Calculations on a Ga-for-Fe substitution (Ga_Fe) in Cs4FeO3 in P-1 (substitution level 1/4) with DFT (PBEsol) yield a net spin magnetisation per cell of 13 Bohr magnetons and a largest atomic spin magnetic moment of 3.023 Bohr magnetons.
Calculations on a (100) thin film of PtTe5 (film thickness ~10 Å) with DFT (r2SCAN) yield a workfunction of 4.8 eV.